We ran DFT (PBE) on Ag3CuI4 in P-43m ((110) plane strained biaxially by +1.6%) and found that its average electron effective mass is 0.17 m_e.
We ran DFT (PBEsol) on HZO in P2_1 (-3.6% biaxial strain in (001), no Poisson relaxation) and found that its average electron effective mass is 1.15 m_e.
We ran r2SCAN meta-GGA on manganese metasilicate in R-3 (remark: doubtful) and found that its average electron effective mass is 5.27 m_e.
When PbCdSSe in R3m (at 4 GPa) is calculated with vdW-DF-C09, the average electron effective mass is 0.21 m_e.
When hafnia in Pca2_1 (+2.4% biaxial strain in (010), no Poisson relaxation) is calculated with DFT (PBEsol), the average electron effective mass is 1.72 m_e.
We ran DFT (PBE) on PZT 60/40 in R3m (remark: doubtful) and found that its average electron effective mass is 1.30 m_e.
We ran rev-vdW-DF2 on SnPbBr4 in P2/m (+1.8% shear strain between [010] and [001]) and found that its average electron effective mass is 0.39 m_e.
When PZT 50/50 in Pmm2 ((001) plane strained biaxially by +0.5%) is calculated with r2SCAN meta-GGA (remark: doubtful), the average electron effective mass is 1.15 m_e.
We ran DFT (PBE) on InAl3N4 in P3m1 (4 GPa) and found that its average electron effective mass is 0.28 m_e.
We ran DFT-LDA on Y2Sc2GaN5 in R3m and found that its average electron effective mass is 0.28 m_e.
We ran DFT (PBEsol) on BaCd2P2 in P-3m1 (+1% biaxial strain in (11-20), no Poisson relaxation) and found that its average electron effective mass is 0.07 m_e.
We ran AM05 on Zn3STe2 in C222 and found that its average electron effective mass is 0.11 m_e.